According to HSE06, the Hf_La-Zr_La complex in A-type lanthana (charge +1, spin 1/2, about Cs symmetry, nucleus: La with 7 O at 2.36 to 2.79 Å, 6.49 Å from the atom with the most spin, mean of 2 alike) (remark: this charge is never the stable one; the isotropic part lacks core polarization) has a ¹³⁹La isotropic hyperfine coupling constant of 14.2 MHz and a ¹³⁹La dipolar hyperfine term A_dip (A∥ = A_iso + 2A_dip) of -0.25 MHz.